When a Bi_Si center in Pd₁₃Si₂ (P-1, no. 2) (1 out of 4) is calculated with hybrid DFT (HSE06), the DOS within ~0.4 eV of E_F is 0.470 states/eV per atom.

When a neutral C vacancy (site 1 of 6) in Ta3Nb2TiC6 (P1) (24-atom cell) is calculated with hybrid DFT (HSE06), the DOS within ~0.4 eV of E_F is 0.262 states/eV per atom.

We ran DFT (r2SCAN) on Mg2RhAu (P4/mmm) and found that its DOS within ~0.4 eV of E_F is 0.270 states/eV per atom.

We ran DFT (r2SCAN) on Sr₂InSn (P2₁/m, no. 11) and found that its DOS within ~0.4 eV of E_F is 0.489 states/eV per atom.

We ran DFT (PBEsol) on a Wᵢ⁰ center in NbWIrO₉ (P3, no. 143) (supercell of 36 atoms) and found that its DOS within ~0.4 eV of E_F is 0.379 states/eV per atom.

We ran DFT (PBEsol) on Hg substituting for In (site 2 of 3) in Sr2RhPd3In4 (C222) (1 in 12) and found that its DOS within ~0.4 eV of E_F is 0.505 states/eV per atom.

We ran r2SCAN+SOC on a V_Pd⁰ center (site 4 of 4) in Nb₂Pd₉Bi (P4/mmm, no. 123) (supercell of 24 atoms) and found that its DOS within ~0.4 eV of E_F is 0.672 states/eV per atom.

We ran hybrid DFT (HSE06) on MgYIr₄ (F-43m, no. 216) and found that its DOS within ~0.4 eV of E_F is 0.603 states/eV per atom.

We ran r2SCAN+SOC on a Hf_Ta center (next to 7 Mo, 4 Ta and 3 W) in Ta₄W₂Mo₃ (P-3m1, no. 164) (6.25% Hf-doped) and found that its DOS within ~0.4 eV of E_F is 0.644 states/eV per atom.

When vanadium on the La site in rhombohedral LaNiO₃ (1 out of 8) is calculated with DFT (r2SCAN) (remark: doubtful), the DOS within ~0.4 eV of E_F is 0.134 states/eV per atom, the net μ_spin per cell is 10 μB and the maximum local spin moment is 1.318 μB.

When Nb₂Mo₂S₃Se₅ (P3m1, no. 156) is calculated with r2SCAN+SOC, the DOS within ~0.4 eV of E_F is 0.408 states/eV per atom.

When a S_Se center (site 2 of 3) in Pd₃NiSe₈ (C2/m, no. 12) (1 out of 24) is calculated with OFR2, the DOS within ~0.4 eV of E_F is 0.409 states/eV per atom.